Calculated properties

an antiparallel bilayer of CdI2-type ZnCl2 on HfS2 sliding from AbC AcB to AbC BaC stacking, sites lettered from the bottom, anions in capitals, strained to a common lattice by rev-vdW-DF2 (remark: not checked against measurements) → lattice parameter a 3.591 Å, shift in the vacuum electrostatic potential step, Δ(V_above − V_below) -39.2 mV, switchable 2D polarization (half the absolute change in out-of-plane dipole moment per unit area) 0.173 pC/m, peak interlayer shear stress (AbC AcB start) 296 MPa
an α-In2Se3-type monolayer of AlInSSe2 (Se-Al-S-In-Se from the bottom), relaxed from a polar start, fourfold metal below and sixfold above by r²SCAN+rVV10 → lattice parameter a 3.872 Å